First-principles data

DFT-r2SCAN run on InGaZnO4 in the amorphous state, Zn atom (bonded to 4 O; to 5 O without the defect; 2.38 Å from the defect) at an O vacancy (charge 0; the missing O was bonded to 1 In, 1 Ga and 2 Zn; nearest metals In at 1.7 Å, Ga at 1.7 Å, Zn at 2.4 Å, Zn at 2.8 Å and In at 3.6 Å) (remark: such values missed their lab check; a learned potential made the glass) finished: C_Q (e²qQ/h) of ⁶⁷Zn = 25.0 MHz, electric field gradient asymmetry parameter = 0.54